formula & theory & remark & mean Born effective charge (BEC) on aluminum atoms [e] & mean Born effective charge (BEC) on hafnium atoms [e] & mean Born effective charge (BEC) on oxygen atoms [e] & mean Born effective charge (BEC) on tantalum atoms [e] \\
\hline
a-Al$_{0.79}$Hf$_{0.16}$Ta$_{0.05}$O$_{1.63}$ & r2SCAN+rVV10 & a learned potential made the glass & 2.88 & 4.62 & -2.00 & 5.17 \\